Simulation summary

4H-SiC [P63mc], vanadium (V, which isn't a vacancy) on Si's site next to a vacancy of Si, 4H polytype, charge -1, spin 1, on the hexagonal site of Si and the quasi-cubic site of Si, about Cs symmetry, nucleus: Si with 4 C at 1.83 to 1.91 Å, 3.68 Å from the atom with the most spin, mean of 2 alike; HSE06 (remark: the isotropic part lacks core polarization); ²⁹Si isotropic hyperfine coupling constant 13.0 MHz; ²⁹Si anisotropic hyperfine parameter b (with A∥ = a + 2b) -0.57 MHz